DFT results

formula, system, functional, remark, result
unmodified α-Al₂O₃(0001) surface, "top Al atom (originally bonded to 3 O) carrying 3 Cl and 1 NMe3 (the surface has 3 H on its O atoms), periodic surface cell, 1.37 nm² in area", r²SCAN+rVV10, a state may be metastable, "atomic charge of Al from Bader analysis 2.50 e; Q_Bader(ligands, total) -2.50 e; outward shift of the Al atom 1.90 angstrom; shortest aluminum–surface bond length 1.79 angstrom; residual coordination number of the Al atom to the surface 1"
H-covered diamond(110), "neutral Al atom on C's site, 1.07 nm² cell", r²SCAN+rVV10, includes a rearrangement of the surface, "q(Al) from Bader partitioning, layer 2 2.41 e"